With r²SCAN, we obtain for W at the Zn position (4-fold site) in Zn2Mo3O8 in P6_3mc, #186 (1 in every 4 substituted) (remark: doubtful: a label or description may not fit the structure that was computed) a lattice constant a of 5.739 Å, a lattice constant c of 10.54 Å, a mean distance from the doped site to its 4 nearest neighbours of 2.053 Å and a change in volume per atom of 0.404 %.
With HSEsol, we obtain for Ti3Ru2 in P4/mmm, #123 a density of states within about 0.4 eV of the Fermi level of 0.402 states/eV per atom.
Calculations on a neutral missing Al atom in Sc3In2Al in P4/mmm, #123 (relative to the pure elements, supercell of 24 atoms) with HSE06 (remark: doubtful: it includes the strain energy of another functional's geometry) yield a formation energy of 2.2 eV.
With GGA-PBEsol, we obtain for the (100) face of MgAg2GeSe4 in I-4, #82 (film thickness 11.9 Å) a surface energy of 0.5 J/m².